DFT results

Crystal & Case & Theory & Remark & 0 K thermochemical limit for the reaction [eV] \\
\hline
dissociative ionization of gaseous WFCl$_2$ into WFCl + Cl⁺ + 2 e⁻ by electron impact & - & ωB97M-V//ωB97X-D3(BJ) & not checked against measurements; includes a large, rough spin-orbit shift; a ground state's spin is unsure & 17.06 \\
gas-phase dissociative ionization e⁻ + GeH(NMe2)2 → GeH(NMe2)⁺ + NMe2 + 2 e⁻ & - & ωB97M-V//ωB97X-D3(BJ) & not checked against measurements & 9.53 \\
dissociative (e,2e) reaction of gas-phase AuCl(N$_2$) leading to atomic Cl and rearranged Au(N$_2$)⁺ & - & CCSD(T)//ωB97X-D3(BJ) & not checked against measurements & 12.15 \\
gas-phase ion-pair formation e⁻ + SiPhCl3 → SiPhCl2⁺ + Cl⁻ + e⁻ & - & B2GP-PLYP-D3(BJ)//ωB97X-D3(BJ) & not checked against measurements & 7.91 \\
gas-phase dipolar dissociation e⁻ + SnI → Sn⁺ + I⁻ + e⁻ & - & ωB97M-V//ωB97X-D3(BJ) & not checked against measurements & 6.78 \\
the gas-phase dissociative electron attachment e⁻ + RhClBr → RhCl + Br⁻ & - & PBE0-D3(BJ)//ωB97X-D3(BJ) & not checked against measurements & -0.54 \\
the gas-phase dissociative ionization e⁻ + HfMeF → HfF⁺ + CH3 + 2 e⁻ & - & PBE0-D3(BJ)//ωB97X-D3(BJ) & not checked against measurements; the spin-orbit correction may lower a closed shell slightly too much & 10.00 \\
gas-phase dissociative electron attachment e⁻ + GeMe(OMe)2 → GeMe(OMe) + OCH3⁻ & - & PBE0-D3(BJ)//ωB97X-D3(BJ) & not checked against measurements & 0.70 \\
gas-phase dissociative electron attachment e⁻ + IrMeF3 → IrMeF2 + F⁻ & - & ωB97M-V//ωB97X-D3(BJ) & not checked against measurements; a ground state's spin is unsure & -0.61 \\
dissociation of an isolated LuH$_3$ molecule into LuH$_2$ and H⁻ upon capture of a free electron & - & B2GP-PLYP-D3(BJ)//ωB97X-D3(BJ) & not checked against measurements & 2.44 \\
gas-phase ion-pair formation e⁻ + SiH2(OMe) → SiH2⁻ + OCH3⁺ (rearranged) + e⁻ & - & PBE0-D3(BJ)//ωB97X-D3(BJ) & not checked against measurements & 9.84 \\
gas-phase dissociative electron attachment e⁻ + AlMe(PH3) → Al(PH3)⁻ + CH3 & - & ωB97M-V//ωB97X-D3(BJ) & not checked against measurements & 2.65 \\
gas-phase electron-impact dissociative ionization e + B(CF$_3$)$_2$ → B(CF$_3$)⁺ + CF$_3$ + 2e & - & r2SCAN-D4//ωB97X-D3(BJ) & not checked against measurements & 13.26 \\
the gas-phase dissociative electron attachment e⁻ + CH2FCH2 → CH2F⁻ + CH2 & parent molecule: 2-fluoroethyl radical & r2SCAN-D4//ωB97X-D3(BJ) & not checked against measurements & 4.08 \\
the gas-phase dissociative electron attachment e⁻ + NbBr3 → NbBr2⁻ + Br & - & B2GP-PLYP-D3(BJ)//ωB97X-D3(BJ) & not checked against measurements; a ground state's spin is unsure & 2.16 \\
gas-phase dissociative electron attachment e⁻ + GaH2(OiPr) → GaH(OiPr) + H⁻ & - & ωB97M-V//ωB97X-D3(BJ) & not checked against measurements & 2.60 \\
gas-phase ion-pair formation e⁻ + triaz → (CH3)2CHNN⁻ (as loosely held pieces) + NiPr⁺ (rearranged) + e⁻ & parent molecule: the neutral radical of the 1,3-diisopropyltriazenido ligand & ωB97M-V//ωB97X-D3(BJ) & not checked against measurements & 7.43 \\
gas-phase dissociative electron attachment e⁻ + Pt(MeCp)Me3 → PtMe3 + MeCp⁻ & - & B2GP-PLYP-D3(BJ)//ωB97X-D3(BJ) & not checked against measurements & 1.86 \\
gas-phase dipolar dissociation e⁻ + InBr → In⁺ + Br⁻ + e⁻ & - & CCSD(T)//ωB97X-D3(BJ) & not checked against measurements & 6.31 \\
dissociative ionization of gaseous BCl$_2$(PH$_3$) into BCl(PH$_3$) + Cl⁺ + 2 e⁻ by electron impact & - & ωB97M-V//ωB97X-D3(BJ) & not checked against measurements; a ground state's spin is unsure; a ligand is only loosely held, with no true bond & 17.19 \\
the gas-phase ion-pair formation e⁻ + ZnMe(NHtBu) → ZnMe⁻ + NHtBu⁺ (rearranged) + e⁻ & - & PBE0-D3(BJ)//ωB97X-D3(BJ) & not checked against measurements & 7.40 \\
gas-phase dissociative electron attachment e⁻ + InBr3(py) → InBr2(py)⁻ (as loosely held pieces) + Br & py: pyridine & r2SCAN-D4//ωB97X-D3(BJ) & not checked against measurements & 0.84 \\
gas-phase dissociative ionization e⁻ + GaMeCl → GaCl⁺ + CH3 + 2 e⁻ & - & ωB97M-V//ωB97X-D3(BJ) & not checked against measurements & 10.73 \\
gas-phase ion-pair formation e⁻ + AlH(NEtMe) → Al(NEtMe)⁺ + H⁻ + e⁻ & - & ωB97M-V//ωB97X-D3(BJ) & not checked against measurements; unsure, as CCSD(T) disagrees & 8.47 \\